Na5WNO4 in Cmc21 was studied in r2SCAN meta-GGA, where its a equals 9.800 angstrom, its lattice parameter b equals 5.759 angstrom and its lattice parameter c equals 10.56 angstrom.
cubic Pb2AlTaO6 in Fm-3m, #225 was studied in DFT (PBEsol), where its a equals 7.828 angstrom.
Within r2SCAN meta-GGA, W replacing Ta (WTa) (15-fold site) in mu-Ta7Ni6 (site fraction 1/28) is found to have an a of 4.889 angstrom, a lattice parameter c of 26.77 angstrom, an average nearest-neighbor distance at the 15-coordinate dopant site of 2.904 angstrom and a volumetric strain based on volume per atom of -0.294 %.
Bi replacing Cd (BiCd) in tetragonal Cd2OSe in I-42d, #122 (site fraction 1/16) was studied in r2SCAN meta-GGA, where its a equals 5.632 angstrom, its lattice parameter c equals 11.08 angstrom, its average nearest-neighbor distance at the 2-coordinate dopant site equals 2.334 angstrom and its volumetric strain based on volume per atom equals 1.862 %.